Simulation summary

With r2SCAN+rVV10, we obtain for a bilayer of α-In2Se3 (fourfold side up) on α-In2Se3 (fourfold side down) midway between AbBcA BaCcB and AbBcA CbAaC stacking (+2% equibiaxial strain, bottom-up stacking notation, uppercase anions) (remark: not checked against measurements) a total energy relative to the AbBcA BaCcB stacking of 25.37 meV per unit cell and a spacing of the atomic planes bounding the van der Waals gap of 3.173 Å.
Calculations on a bilayer of α-In2Se3-type In2S3 (fourfold side up) on α-In2Se3-type In2S3 (fourfold side down) with its upper layer shifted 1/6 of the cell's long diagonal from AbBcA AcBbA stacking (sites lettered from the bottom, anions in capitals, AbBcA BaCcB is at 1/3) with r2SCAN+rVV10 (remark: not checked against measurements; a layer's own planes slip at some shifts, so it may keep its form only by symmetry) yield a total energy relative to the AbBcA BaCcB stacking of 55.16 meV per unit cell, a spacing of the atomic planes bounding the van der Waals gap of 3.305 Å and a dipole potential step (upper vacuum relative to lower vacuum) of -12.1 mV.